PBEsol predicts that galena (lead sulfide) (Fm3̄m) (+3.6% equibiaxial strain in (001)) has a lowest zone-center optical phonon frequency (negative if imaginary) of -62.60 cm-1.
When ZnSe0.5Te0.5 (alloy, F-43m) is measured, the band gap is 2.12 eV. GW (G₀W₀@PBEsol) predicts that tetragonal ordered ZnSe₀.₅Te₀.₅ (P4̄m2) has a calculated band-gap energy of 1.75 eV.
PBEsol predicts that trigonal indium gallium aluminum phosphide InGaAlP₃ (P3m1) has an elastic stiffness coefficient c13 of 42.28 GPa, an elastic stiffness coefficient c33 of 156.1 GPa, an elastic stiffness coefficient c44 of 36.92 GPa, a Poisson's ratio (Voigt–Reuss–Hill average) of 0.272, a HV (empirical estimate) of 6.333 GPa and a vL (polycrystal) of 5.898 km s⁻¹.
PBE predicts that AuCd (P63/mmc) has a calculated band-gap energy of 0.00 eV.